First-principles data

acid hydrolysis of the Si–O bond in the SiGe cluster model SiH2(GeH3)-OH by aqueous H3O⁺, with 3 extra explicit water molecules and 1 M etchant, via an associative route by r2SCAN-D4/SMD//B3LYP-D4 (remark: this method missed its lab check; the change with temperature is unreliable; probably too high, as the hydronium must stay beside the bond) → log10 k (Eyring, per bond, k in s⁻¹, 80 °C, 1 M etchant) 4.1, log10 k (Eyring, per bond, k in s⁻¹, 160 °C, 1 M etchant) 4.2